Computed values

Au3Pt/a-Al2O3
functional: r2SCAN
remark: a learned potential made the glass
electrode work function (WF) after interface cleavage: 5.319 eV
unrelaxed work of adhesion: 0.669 J m⁻²

crystalline RuZn on amorphous HfO2
functional: r2SCAN
remark: a learned potential made the glass
electrode work function (WF) after interface cleavage: 4.719 eV
unrelaxed work of adhesion: 1.018 J m⁻²

HfNi/a-HfO2
functional: r2SCAN
remark: a learned potential made the glass
electrode work function (WF) after interface cleavage: 3.602 eV
unrelaxed work of adhesion: 3.489 J m⁻²

largely disordered TaY/a-Al2O3, with 7 O/nm² at the interface
functional: r2SCAN
remark: a learned potential made the glass
electrode work function (WF) after interface cleavage: 3.090 eV

largely disordered Ca3Hf/a-ZrO2, with 2 O/nm² at the interface
functional: r2SCAN
remark: a learned potential made the glass
electrode work function (WF) after interface cleavage: 2.946 eV
unrelaxed work of adhesion: 4.152 J m⁻²

crystalline Nb3Ni on amorphous ZrO2 with 7 O/nm² between them
functional: r2SCAN
remark: a learned potential made the glass
electrode work function (WF) after interface cleavage: 4.069 eV
unrelaxed work of adhesion: 2.825 J m⁻²

largely disordered ReSc/a-ZrO2, with 2 O/nm² at the interface
functional: r2SCAN
remark: a learned potential made the glass
electrode work function (WF) after interface cleavage: 3.328 eV
unrelaxed work of adhesion: 5.114 J m⁻²

crystalline OsW/a-Al2O3, with 2 O/nm² at the interface
functional: r2SCAN
remark: a learned potential made the glass
electrode work function (WF) after interface cleavage: 4.981 eV
unrelaxed work of adhesion: 2.089 J m⁻²